First-principles data

Formula  Case  Theory  Result
the transition state of the gas-phase silylation MoH2Cp2 + SiHCl3 → MoH(SiCl3)Cp2 + H2  singlet path  ωB97X-D3(BJ)  Mo-H distance (breaking bond) 2.43 angstrom; breaking-bond Mo-H MBO 0.12; H-Si distance (breaking bond) 2.74 angstrom; breaking-bond H-Si MBO 0.00; forming Mo–Si bond length 2.44 angstrom; Mo–Si Mayer bond order (forming bond) 0.94
the transition state of the gas-phase reaction MoH2Cp2 + Si(NH2)4 → MoH(NHSi(NH2)3)Cp2 + H2  singlet path; second reactant: a molecular model of an amino group; surface modeled: silicon nitride  ωB97X-D3(BJ)  Mo-H distance (breaking bond) 2.44 angstrom; breaking-bond Mo-H MBO 0.79; H-N distance (breaking bond) 1.07 angstrom; breaking-bond H-N MBO 0.76; forming Mo–N bond length 2.22 angstrom; Mo–N Mayer bond order (forming bond) 0.47